First-principles data

* gas-phase reaction WH<sub>2</sub>(O)F<sub>2</sub> + H<sub>2</sub> → WH<sub>3</sub>(O)F + HF: PBE0-D3(BJ)//ωB97X-D3(BJ) (ωB97X-V for some structures) (remark: the same calculation in ωB97M-V missed its lab check on activation energies) activation enthalpy at 298 K (from separated reactants, singlet path) 98.7 kJ/mol
* gas-phase reaction GeH<sub>2</sub>F<sub>2</sub> + HF → GeHF<sub>3</sub> + H<sub>2</sub>: PBE0-D3(BJ)//ωB97X-D3(BJ) (remark: the same calculation in ωB97M-V missed its lab check on activation energies) activation enthalpy at 298 K (from separated reactants, singlet path) 128.0 kJ/mol
* gas-phase proton-transfer reaction RuF5 + H2O2 → Ru(OOH)F4 + HF: ωB97M-V//ωB97X-D3(BJ) (ωB97X-V for some structures) (remark: this method missed its lab check on activation energies) activation enthalpy at 298 K (from separated reactants, quartet path) -39.2 kJ/mol
* the gas-phase protolysis MoO2BrI + HI → MoO2I2 + HBr: r2SCAN-D4//ωB97X-D3(BJ) (remark: the same calculation in ωB97M-V missed its lab check on activation energies) activation enthalpy at 298 K (from separated reactants, singlet path) 44.5 kJ/mol
* the gas-phase reaction Ru(acac)2(CO) + SiH3NHSiH3 → RuH(N(SiH3)2)(acac)2(CO), second reactant: a molecular model of an imide bridge; surface modeled: silicon nitride; acac: acetylacetonate: r2SCAN-D4//ωB97X-D3(BJ) (remark: not checked against measurements) activation enthalpy at 298 K (from separated reactants, singlet path) 80.0 kJ/mol
* the gas-phase abstraction WOF4 + SiH3 → WOF3 + SiH3F: PBE0-D3(BJ)//ωB97X-D3(BJ) (remark: the same calculation in ωB97M-V missed its lab check on activation energies; a lower saddle may exist; strong spin-orbit coupling is left out) activation enthalpy at 298 K (from separated reactants, doublet path) 14.7 kJ/mol
* vapor-phase conversion of SiH<sub>2</sub>I<sub>2</sub> and SiCl<sub>4</sub> into SiHClI<sub>2</sub> and SiHCl<sub>3</sub> by exchange of ligands: CCSD(T)//ωB97X-D3(BJ) (remark: not checked against measurements; its basis overbinds saddles with such heavy atoms, so the barrier is probably too low) activation enthalpy at 298 K (from separated reactants, singlet path) 183.9 kJ/mol
* gas-phase silylation reaction WOF<sub>4</sub> + Si<sub>2</sub>Cl<sub>6</sub> → WO(SiCl<sub>3</sub>)F<sub>3</sub> + SiCl<sub>3</sub>F: r2SCAN-D4//ωB97X-D3(BJ) (remark: not checked against measurements) activation enthalpy at 298 K (from separated reactants, singlet path) 156.6 kJ/mol
* vapor-phase conversion of W(CH<sub>3</sub>)<sub>6</sub> and GeH<sub>4</sub> into WH(CH<sub>3</sub>)<sub>5</sub> and GeH<sub>3</sub>CH<sub>3</sub> by exchange of ligands: ωB97M-V//ωB97X-D3(BJ) (remark: not checked against measurements) activation enthalpy at 298 K (from separated reactants, singlet path) 81.6 kJ/mol
* gas-phase ligand exchange Al(CH3)2Cl + Si(CH3)3(N(CH3)2) → Al(N(CH3)2)(CH3)Cl + Si(CH3)4: ωB97M-V//ωB97X-D3(BJ) (remark: not checked against measurements) activation enthalpy at 298 K (from separated reactants, singlet path) 51.6 kJ/mol
* the gas-phase abstraction Si(CH3)3(N(CH3)2) + CF3 → Si(CH2)(CH3)2(N(CH3)2) + CHF3: ωB97M-V//ωB97X-D3(BJ) (remark: this method missed its lab check on activation energies) activation enthalpy at 298 K (from separated reactants, doublet path) 29.9 kJ/mol
* the gas-phase reaction Hf(MeCp)2(CH3)2 + SiF(OH)(OSiH3)2 → Hf(OSiF(OSiH3)2)(MeCp)2(CH3) + CH4, second reactant: a molecular model of a silanol beside a fluoride; surface modeled: silica: ωB97M-V//ωB97X-D3(BJ) (remark: not checked against measurements) activation enthalpy at 298 K (from separated reactants, singlet path) 1.1 kJ/mol
* vapor-phase conversion of GeH<sub>3</sub>CH<sub>2</sub>CH<sub>3</sub> and Zn(C<sub>2</sub>H<sub>5</sub>)<sub>2</sub> into GeH<sub>2</sub>(CH<sub>2</sub>CH<sub>3</sub>)<sub>2</sub> and ZnH(C<sub>2</sub>H<sub>5</sub>) by exchange of ligands: PW6B95-D3(BJ)//ωB97X-D3(BJ) (remark: not checked against measurements) activation enthalpy at 298 K (from separated reactants, singlet path) 130.8 kJ/mol
* gas-phase proton-transfer reaction WO(OH)Cl3 + H2O → WO(OH)2Cl2 + HCl: PW6B95-D3(BJ)//ωB97X-D3(BJ) (remark: the same calculation in ωB97M-V missed its lab check on activation energies) activation enthalpy at 298 K (from separated reactants, singlet path) 1.2 kJ/mol
* gas-phase proton-transfer reaction GeH4 + (CH3)2NNH2 → GeH3NHN(CH3)2 + H2: CCSD(T)//ωB97X-D3(BJ) (remark: the same calculation in ωB97M-V missed its lab check on activation energies; its basis overbinds saddles with such heavy atoms, so the barrier is probably too low) activation enthalpy at 298 K (from separated reactants, singlet path) 206.1 kJ/mol
* gas-phase protolysis MoO2(acac)2 + HCl → MoO2(acac)Cl + Hacac, Hacac: acetylacetone (enol), acac: acetylacetonate: ωB97M-V//ωB97X-D3(BJ) (remark: this method missed its lab check on activation energies) activation enthalpy at 298 K (from separated reactants, singlet path) 36.5 kJ/mol